Simulation summary

As₄Se₃SBr₄ (Cm); rVV10; ΔEf: -0.43 eV per atom
HfZr₂Ag(110) slab (P4/mmm), 8.9 Å film; hybrid DFT (HSE06); WF: 3.87 eV
Sr3Pd4Sb4 (Pmmm); HISS; N(E) within ~0.4 eV of EF: 0.223 states/eV per atom
In₄GaAlSb₆ (C2); hybrid DFT (HSE06); N(E) within ~0.4 eV of EF: 0.344 states/eV per atom
Tl₃NbO₄ (Imm2), mercury atom occupying a thallium lattice site (Hg_{Tl}) (3-fold site), 1 in 12; r2SCAN+rVV10; M_tot per cell: 1 Bohr magnetons; max. atomic spin moment ms: 0.188 Bohr magnetons
Ga12Sn3Sb6TeS2 (Fmm2); DFT-PBEsol; highest phonon frequency at q = 0 for the cell used in the calculation: 251.9 cm^-1; mixing energy relative to Ga₄SnSb₂Te and Ga₄SnSb₂S in the Fmm2 structure: -4.712 meV/atom; νH: 0.286; polycrystalline longitudinal elastic wave velocity vl: 3.852 km s⁻¹; polycrystalline shear wave velocity: 2.108 km s⁻¹; Debye temperature derived from elastic moduli: 232.0 K
HfPd4Au4 (I4/mmm); PET-OMat-S (machine-learned potential); ΔEf: -0.45 eV per atom
At₂Br₅Cl (Cm); SCAN+rVV10; harmonic average of the effective mass of holes over crystal directions: 1.330 m0; mixing energy relative to AtCl₃ and AtBr₃ in the Cmc21 structure: -2.369 meV/atom
Hf2WSi3C6 (P3m1); DFT (r2SCAN); lattice parameter a: 3.259 Å; unit cell dimension c: 16.39 Å
CaCuP₂, slab cut parallel to the (100) plane, about 10 Å thick (on the ordered crystal's own axes), with Y for the outermost Ca; DFT-PBEsol; magnetization M: 0.02 μ_B/atom
ZrPt₂Se₄Te₂ (Cm); DFT (LDA) (remark: doubtful: it includes the strain energy of another functional's geometry); ΔEf: -0.62 eV per atom
Nb₈Au(110) slab (I4/mmm), 20.5 Å film; DFT (r2SCAN); N(E) within ~0.2 eV of EF: 0.991 states/eV per atom
Co₂As (P6̄2m), phosphorus atom occupying an arsenic lattice site (P_{As}) (site 1 of 2), 1 in 9; DFT (r2SCAN); N(E) within ~0.4 eV of EF: 0.669 states/eV per atom; spin polarization P close to the Fermi level: -32.26 %; M_tot per cell: 16.86 Bohr magnetons; max. atomic spin moment ms: 1.479 Bohr magnetons
ScIn₂N₃(112̄0) slab (P3m1), 3.5 Å film; DFT (r2SCAN); electron affinity χ: 2.97 eV
IrRuNi₆Ge₂Si₆ (R3); DFT (LDA) (remark: doubtful: it includes the strain energy of another functional's geometry); ΔEf: -0.48 eV per atom
Bi2S3O12 (C2/c), Nb substituting for S (site 1 of 2), 1 in 6; DFT (r2SCAN); average nearest-neighbor distance at the 4-coordinate dopant site: 1.838 Å; relative variation of the volume per atom: 14.64 %
WCo₄NiSi₉ (R3m), neutral vacant cobalt site (Vac_{Co}) (site 1 of 4), 45-atom cell, from the pure elements; PET-OMat-S (machine-learned potential); formation enthalpy: 2.19 eV
CoSn₄(110) slab (I4₁/acd), 6.5 Å film; hybrid DFT (HSE06) (remark: doubtful: it includes the strain energy of another functional's geometry); γ_surf: 0.74 J m-2
SrThCl₆ (R3̄); SOGGA (remark: doubtful: it includes the strain energy of another functional's geometry); ΔEf: -2.24 eV per atom
VTaO₄ (I4̄m2), titanium atom occupying a vanadium lattice site (Ti_{V}), 1 in 5; DFT (r2SCAN); N(E) within ~0.4 eV of EF: 0.175 states/eV per atom; spin polarization P close to the Fermi level: 80.65 %; M_tot per cell: 8.828 Bohr magnetons; max. atomic spin moment ms: 1.763 Bohr magnetons
Co₂AgCu(112̄0) slab (R3̄m), 7.7 Å film; DFT-PBEsol; WF: 4.35 eV
Sc₄RuCo(100) slab (I422), 6.3 Å film; DFT (r2SCAN); WF: 2.76 eV
Au₁₃Cu₂(100) slab (P1̄), 9.9 Å film; DFT-PBEsol; γ_surf: 1.23 J m-2
Sc₆RuP₂ (P31m), hafnium atom occupying a scandium lattice site (Hf_{Sc}) (11-fold site), 1 in 18; DFT-PBEsol; energy of substitution: 0.28 eV
Hf₂Sn₂Ge₄SO₁₅ (Cm), middle pair; hybrid DFT (HSE06); calculated max. energy gap near EF: 1.970 eV; calculated highest occupied to lowest unoccupied eigenvalue gap: 1.970 eV
Ba₆MoWO₁₂ (R3̄); PET-MAD-S 1.6+D3(BJ) (machine-learned potential); c44: 19.13 GPa; highest phonon frequency at q = 0 for the cell used in the calculation: 786.8 cm^-1; mixing energy relative to Ba₃MoO₆ and Ba₃WO₆ in the R3̄ structure: 1.021 meV/atom; νH: 0.380; polycrystalline longitudinal elastic wave velocity vl: 4.610 km s⁻¹; polycrystalline shear wave velocity: 2.027 km s⁻¹
TiPd₂Sn, slab cut parallel to the (100) plane, about 8 Å thick ({110} on the underlying tetragonal axes), with Pt for the outermost Pd; HISS; calculated Eg: 0.00 eV
Hf₂IrAl₃ (P6₃/mmc), neutral aluminum-on-iridium antisite (Al_{Ir}), 36-atom cell; r2SCAN+rVV10; N(E) within ~0.4 eV of EF: 0.685 states/eV per atom
LaPb (I4₁/amd); PET-OMat-S (machine-learned potential); ΔEf: -0.59 eV per atom
La2AgP2O (C2/m), (110) surface, 8.0 Å film; r2SCAN+D3(BJ); calculated direct band gap: 0.949 eV
Ni₂Ge (P6̄2m); r2SCAN+rVV10+SOC; N(E) within ~0.4 eV of EF: 0.441 states/eV per atom
TiRuIrAl, slab cut parallel to the (110) plane, about 11 Å thick, with In for the outermost Al; DFT-PBEsol; mean nearest-neighbor separation: 2.559 Å; thickness t measured between outermost atomic centres: 9.697 Å; substituent–host NN distance in the slab: 2.702 Å